| Formula | Space group | Functional | Remark | Energy of mixing from CuBiSF2 and CuSbSF2 in the Cmcm structure [meV/atom] |
|---|---|---|---|---|
| Cu2BiSbS2F4 | Amm2 | HSE06 hybrid DFT | doubtful: the cell and its end members may not have kept one structure | 7.349 |